Computed values

Mo [Im-3m], solute Pt on the (110) surface, unreconstructed, with the step along [1-11], on the vicinal (5 4 -1) surface with terraces 11.5 Å wide, one Pt per 8.1 Å of step, with Pt attached to the step as an adatom / DFT-PBEsol (remark: converged only to about 0.04 eV) / WF shift vs. the pristine surface: 0.09 eV
Cu [Fm-3m], solute Co on the (100) surface, unreconstructed, with the step along [011], on the vicinal (9 -1 1) surface with terraces 11.4 Å wide, one Co per 7.6 Å of step, with Co as an adatom on the terrace / DFT-PBEsol (remark: converged only to about 0.04 eV) / WF shift vs. the pristine surface: -0.22 eV